Calculated properties

Calculations on Agᵢ migration in Ta₂AlC in P6₃/mmc with r²SCAN yield an Ag magnetic moment at the saddle point of 0 μB, a defect relaxation volume in the saddle-point configuration of 14.9 Å3, a minimum Ag-Al distance at the transition state of 2.32 Å and a minimum Ag-Ta distance at the transition state of 2.64 Å.